Simulation summary

crystal	space group	system	theory	remark	result
rhombohedral SrTiNi2P2	R3m	-	GGA-PBEsol	-	crystallographic density D_x 5.202 g/cm3; nearest-neighbor distance averaged over all atoms 2.369 Å; lattice parameter along the a axis 3.887 Å; lattice parameter c 23.04 Å; d_avg (P site to first-shell neighbours) 2.342 Å
CaZn2P2	P-3m1	+1% biaxial strain in the (0001) plane	GGA-PBEsol	doubtful	relative permittivity ε_r (electronic contribution, averaged over directions) 11.42; orientationally averaged refractive index in the long-wavelength limit 3.379
orthorhombic WVC2	Pmm2	-	r²SCAN	-	volume 10 A^3/atom
coesite (silica)	-	+1.5% biaxial strain in the (001) plane	r²SCAN	-	distance from Si to its farthest first-shell neighbor 1.629 Å; strain component in the direction normal to (001) -0.806 %
bismuth sulfobromide	-	two-dimensional crystal	GGA-PBEsol	doubtful: the k-points may have missed a band edge, or a crossing of bands	calculated band-gap energy 1.6 eV
rhombohedral zinc silicon nitride	R3m	-	HSE	-	calculated minimum vertical band gap 2.058 eV
monoclinic ScGaSi2O7	C2	at 10 GPa	PET-OMAD-S (machine-learned potential)	-	volume 10 A^3/atom
trigonal Ge2Sb2O5	P-3m1	-	r²SCAN	-	electronic DOS in a window of about ±0.2 eV centered on the Fermi energy 0.084 states/eV per atom